First-principles data

formula; symmetry; case; method; remark; result
monoclinic tungsten diphosphide; -; -; DFT-r2SCAN; -; "EPC constant λ 0.370; electronic mean free path at T = 300 K 5.636 nm"
Mo3Nb; Cmcm; on the lattice of Ta3Nb; DFT-PBEsol; -; "EPC constant λ 0.307; electronic mean free path at T = 300 K 13.76 nm"
TaW2Ru; #6; -; DFT-r2SCAN; -; "EPC constant λ 0.953; electronic mean free path at T = 300 K 3.154 nm"
Ti3C2; C2/m; -; DFT-PBEsol; -; "EPC constant λ 0.221; electronic mean free path at T = 300 K 9.581 nm"
HfNbC2; #166; +1% biaxial strain in the (11-20) plane; DFT-r2SCAN; -; "EPC constant λ 0.686; electronic mean free path at T = 300 K 4.489 nm"
La2AgSi3; #187; -; DFT-r2SCAN; doubtful; EPC constant λ 1.083
Mg3Ca; #225; -; DFT-r2SCAN; -; "EPC constant λ 0.279; electronic mean free path at T = 300 K 13.03 nm"
AuTe2S; #8; -; DFT-PBEsol; doubtful; EPC constant λ 0.718